Simulation summary

1. the reactant complex of the gas-phase ligand exchange AlH(CH3)2 + SiH3N(CH3)2 → AlH(N(CH3)2)(CH3) + SiH3CH3, singlet: r2SCAN-D4//ωB97X-D3(BJ) (remark: not checked against measurements) enthalpy at 298 K relative to the separated reactants -101.1 kJ/mol
2. reactant complex of the gas-phase reaction Mo(CO)5 + cyclo[NHSiH2NHSiH2] → MoH(cyclo[NSiH2NHSiH2])(CO)5, singlet; second reactant: a molecular model of a silazane ring of two Si; surface modeled: silicon nitride: PBE0-D3(BJ)//ωB97X-D3(BJ) (remark: not checked against measurements; a structure keeps a stray imaginary mode) enthalpy at 298 K relative to the separated reactants -109.7 kJ/mol
3. the product complex of the gas-phase ligand exchange IrCl3 + Si2H6 → IrHCl2 + SiH3SiH2Cl, triplet: r2SCAN-D4//ωB97X-D3(BJ) (remark: not checked against measurements; strong spin-orbit coupling is left out) enthalpy at 298 K relative to the separated reactants -137.9 kJ/mol
4. complex between the products Si(OH)(OSiH3)3 and CH3NH2 of the gas-phase reaction of NH3 with Si(OCH3)(OSiH3)3, singlet; second reactant: a molecular model of a methoxy group; surface modeled: silica: ωB97M-V//ωB97X-D3(BJ) (remark: not checked against measurements) enthalpy at 298 K relative to the separated reactants -50.8 kJ/mol
5. intermediate in the gas-phase ligand-exchange reaction NiCl2 + Al(CH3)3 → Ni(CH3)Cl + Al(CH3)2Cl, triplet state, old and new bonds both present: PW6B95-D3(BJ)//ωB97X-D3(BJ) (ωB97X-V for some structures) (remark: not checked against measurements) enthalpy at 298 K relative to the separated reactants -145.9 kJ/mol
6. reactant complex (RC) for the insertion reaction SiH3N(CH3)2 + SiF2 → CH3N(CH3)SiH2SiHF2 in the gas phase, singlet state: PW6B95-D3(BJ)//ωB97X-D3(BJ) (remark: not checked against measurements) enthalpy at 298 K relative to the separated reactants -69.4 kJ/mol
7. the reactant complex of the gas-phase abstraction TaH3Cp2 + H → TaH2Cp2 + H2, doublet: PW6B95-D3(BJ)//ωB97X-D3(BJ) (remark: not checked against measurements; strong spin-orbit coupling is left out) enthalpy at 298 K relative to the separated reactants -2.2 kJ/mol
8. pre-reaction complex of the gas-phase ligand exchange NiCl2 + Si2H6 → NiHCl + SiH3SiH2Cl, S = 1: ωB97M-V//ωB97X-D3(BJ) (remark: not checked against measurements) enthalpy at 298 K relative to the separated reactants -35.9 kJ/mol
9. initial complex formed between RhCl3 and HCOOH in the gas phase before protolytic cleavage to Rh(HCOO)Cl2 and HCl, singlet state: PBE0-D3(BJ)//ωB97X-D3(BJ) (remark: not checked against measurements; a ground state's spin is unsure) enthalpy at 298 K relative to the separated reactants -107.9 kJ/mol
10. reactant complex of the gas-phase reaction MoO2Br2 + Si(NH2)4 → MoO2(NHSi(NH2)3)Br + HBr, singlet; second reactant: a molecular model of an amino group; surface modeled: silicon nitride: r2SCAN-D4//ωB97X-D3(BJ) (remark: not checked against measurements) enthalpy at 298 K relative to the separated reactants -92.8 kJ/mol
11. intermediate in the oxidative addition reaction W(CO)5 + CH4 → WH(CH3)(CO)5 in the gas phase, spin singlet, new bonds made and old ones not yet broken, off-path: r2SCAN-D4//ωB97X-D3(BJ) (remark: not checked against measurements) enthalpy at 298 K relative to the separated reactants -39.1 kJ/mol
12. reactant complex (RC) for the insertion reaction InF3 + SiCl2 → In(SiCl2F)F2 in the gas phase, singlet state: r2SCAN-D4//ωB97X-D3(BJ) (remark: not checked against measurements) enthalpy at 298 K relative to the separated reactants -161.1 kJ/mol